* tetragonal ruthenium oxide RuO2 [P42/mnm], V_O–P complex, 3 O adjacent to P, host Ru shifted off the ideal sites, including the cost of creating the vacancy, P supplied by PH3 with H2 evolution, pure O as reference for the removed atom: PBEsol on rescaled r2SCAN geometries (remark: not checked against measurements; run without spin, though r2SCAN would give the crystal moments) E_sol (no ZPE) 2.19 eV, solution energy including r2SCAN zero-point energy 2.07 eV
* cubic Mo3Al intermetallic [Pm-3n], substitutional Ti impurity at the Al site (Ti_Al): optB86b-vdW on r2SCAN geometries (remark: not checked against measurements) dissolution energy of Ti with elemental bulk Ti and Al as reference states 0.78 eV
* trigonal niobium nitride Nb2N [P-31m], substitutional Au impurity at the Nb site (Au_Nb), chemical potentials bounded by the elemental phases or spontaneous vacancy formation, competing compounds not considered: r2SCAN (remark: not checked against measurements) heat of solution of bulk gold at the Nb-rich limit 3.25 eV, heat of solution of bulk gold at the N-rich limit 1.67 eV
* NiSi [Pnma], Sc on Si's site, rich limits set by the pure elements or spontaneous vacancies, ignoring other compounds: PBEsol on r2SCAN geometries (remark: not checked against measurements) heat of solution of bulk scandium at the Ni-rich limit -0.82 eV, heat of solution of bulk scandium at the Si-rich limit 0.36 eV
* cubic titanium carbide TiC [Fm-3m], substitutional Rh impurity at the Ti site (Rh_Ti), chemical potentials bounded by the elemental phases or spontaneous vacancy formation, competing compounds not considered: optB86b-vdW on r2SCAN geometries (remark: not checked against measurements) heat of solution of bulk rhodium at the Ti-rich limit 2.67 eV, heat of solution of bulk rhodium at the C-rich limit 1.81 eV
* cubic tungsten nitride WN [Pm-3m], S interstitial defect (S_i), lowest-energy site, S kicks out N and occupies its site, S coordinated by 4 W and 8 N, host N displaced off-lattice, S referenced to H2S with H2 as by-product: r2SCAN (remark: not checked against measurements; the lowest interstitial has a host atom off its site, which may take a high barrier to reach; in the undisturbed crystal it would dissolve less, bind to vacancies more strongly and perhaps move faster) E_sol (no ZPE) 3.02 eV, ZPE-corrected solution energy 2.96 eV
* hexagonal vanadium nitride VN [P-6m2], substitutional Fe impurity at the N site (Fe_N): r2SCAN (remark: not checked against measurements) dissolution energy of Fe with bulk Fe and N2 as reference states 8.57 eV
* hexagonal molybdenum phosphide MoP [P-6m2], substitutional Fe impurity at the P site (Fe_P): PBEsol on r2SCAN geometries (remark: not checked against measurements) dissolution energy of Fe with elemental bulk Fe and P as reference states 3.37 eV
* single interstitial Rh atom in a-GeS2, net charge +1, Fermi energy at midgap, cell average over ground-state sites: r2SCAN (remark: not checked against measurements; a learned potential made the glass; the guest binds to a flaw of the glass in some cells; the glass settled further in some cells) solution energy with respect to elemental bulk Rh 0.03 eV, E_sol (ref. free Rh atom) -5.38 eV
* a-As2Se3, one NO molecule, energetically preferred site in one glass model, centered 3.03 Å from the nearest atom of the unperturbed network, closest approach N–As at 2.83 Å: PBE0-D3(BJ) on r2SCAN+rVV10 geometries (remark: not checked against measurements; a learned potential made the glass; the search can miss sites where the gas takes an electron or reacts) ΔE_sol (free gas → dissolved state, negative if exothermic) -0.21 eV
* one additional Ag atom in normal-density a-SiO2 (bond-switching model), charge state 0, averaged over the lowest-energy site in each cell: r2SCAN+rVV10 on r2SCAN geometries (remark: not checked against measurements; the glass is a bond-switching model) solution energy with respect to elemental bulk Ag 2.64 eV, E_sol (ref. free Ag atom) -0.53 eV
* single interstitial La atom in a-ZrSiO4, net charge +2, Fermi energy at midgap, cell average over ground-state sites: r2SCAN (remark: not checked against measurements; a learned potential made the glass; charge or spin leaves the guest in some cells) solution energy with respect to elemental bulk La -5.00 eV, E_sol (ref. free La atom) -8.93 eV
* trigonal tantalum nitride Ta2N [P-31m], substitutional Be impurity at the Ta site (Be_Ta), chemical potentials bounded by the elemental phases or spontaneous vacancy formation, competing compounds not considered: RPBE on r2SCAN geometries (remark: not checked against measurements) heat of solution of bulk beryllium at the Ta-rich limit 2.06 eV, heat of solution of bulk beryllium at the N-rich limit 0.88 eV
* a-MgAl2O4, one H2O molecule, energetically preferred site in one glass model, centered 2.18 Å from the nearest atom of the unperturbed network, closest approach H–O at 1.65 Å: rev-vdW-DF2 on r2SCAN+rVV10 geometries (remark: not checked against measurements; a learned potential made the glass; bonds of the glass change; for the intact gas, which may also react with the glass) ΔE_sol (free gas → dissolved state, negative if exothermic) -0.60 eV
* hexagonal vanadium silicide VSi2 [P6222], S interstitial defect (S_i), most favorable position, S surrounded by 4 Si and 4 V atoms, supplied by H2S decomposition with H2 evolution: PBEsol on rescaled r2SCAN geometries (remark: not checked against measurements) E_sol (no ZPE) 5.22 eV, solution energy including r2SCAN zero-point energy 5.15 eV
* an extra Sr atom in amorphous SiBCN with 8% H, charge +2, Fermi level at mid-gap, mean over cells' lowest sites: PBEsol on r2SCAN geometries (remark: not checked against measurements; the glass is a bond-switching model; the guest binds to a flaw of the glass in some cells; the glass settled further in some cells) solution energy with respect to elemental bulk Sr -1.97 eV, E_sol (ref. free Sr atom) -3.78 eV